Simulation summary

Compound  Space group  System  Theory  Result
PdIn3Zn4  P4/mmm  -  r²SCAN  DOS near E_F (about ±0.2 eV) 0.301 states/eV per atom
I₄Rb₂Se  #139  -  AK13  orientationally averaged electronic relative permittivity ε_r,∞ 3.392; long-wavelength refractive index n_∞ averaged over polarisation directions 1.842
AlCaGaS₂Se₂  #4  -  r²SCAN  mean atomic volume 24.5 A^3/atom
MgSe₂Te₃Zn₄  #160  ε_[1-100] = +1%, uniaxial  GGA-PBEsol  E_strained − E_unstrained 0.500 meV per atom; σ (uniaxial, tension positive) 0.605 GPa